Calculated properties

Compound	Symmetry	System	Theory	Result
NiRu6Al	P4/mmm, #123	with the lattice vectors of NiCu6Al	LDA	average DOS within approximately ±0.2 eV of the Fermi level 1.094 states/eV per atom
Rh3NiAl6	Amm2, #38	external pressure of 12 GPa	BEEF-vdW	average DOS within approximately ±0.2 eV of the Fermi level 0.427 states/eV per atom
Ru7Rh2Ni	P3m1, #156	-	MS-B86bl	average DOS within approximately ±0.2 eV of the Fermi level 0.924 states/eV per atom
Mo2Cr2C3	C2/m	-1.5% uniaxial strain along [010]	GGA-PBEsol	average DOS within approximately ±0.2 eV of the Fermi level 0.642 states/eV per atom; energy relative to the unstrained structure 2.713 meV/atom; uniaxial normal stress (compression negative) -5.667 GPa
Mg4Mo2N	I4/mmm, #139	-	r²SCAN	average DOS within approximately ±0.2 eV of the Fermi level 0.489 states/eV per atom
Sn2LaPt	Cmcm, #63	-	GGA-PBEsol	average DOS within approximately ±0.2 eV of the Fermi level 0.406 states/eV per atom
Ti3Nb3Pb2	R32, #155	-	revTPSS	average DOS within approximately ±0.2 eV of the Fermi level 1.442 states/eV per atom; spin polarisation in the vicinity of the Fermi level 0.73 %; largest atomic spin magnetic moment 0.196 μB
Ca2TaSnO6	R3, #146	-	GGA-PBEsol	average DOS within approximately ±0.2 eV of the Fermi level 0.290 states/eV per atom